First-principles data

Compound, Symmetry, Case, Theory, Lowest Γ-point phonon frequency excluding acoustic modes (imaginary reported as negative) [cm-1]
GeSi5, "Imm2, No. 44", at 8 gigapascals, DFT-LDA, 105.7
BaMg2P2, "P-3m1, No. 164", -1.2% (10-10) biaxial strain, DFT (PBE), 103.7
H2PbCr2As2O10, "C2/m, No. 12", -, PET-OMat-S (machine-learned potential), 50.85
HfNbN2, "P-6m2, No. 187", -, SevenNet-l3i5 (machine-learned potential), 117.4